First-principles data

formula  method  remark  E_f (vs. CH₄(g), SiH₄(g), HBr(g), H₂(g)) [eV]
SiBrCH₃(ads) on Mo(110)  optB88-vdW//rev-vdW-DF2  the same calculation in rev-vdW-DF2 missed its lab check; some starts fell apart, so it may be short-lived  -1.85